* Si DB backed by three Si atoms near the Si(001)/HfSiO4 interface, 0.5 Å into the Si from interface 2, the lower (001) face of Si against HfSiO4, total charge 0, reaction: Si-F + H2O → Si-OH + HF: HISS (remark: one path at one site in one model; an end point may not be fully relaxed; not checked against measurements) energy of the initial state relative to the neutral passivated site alone and H2O in the gas 0.03 eV, energy of the transition state relative to the neutral passivated site alone and H2O in the gas 0.66 eV, energy of the final state relative to the neutral passivated site alone and H2O in the gas -0.02 eV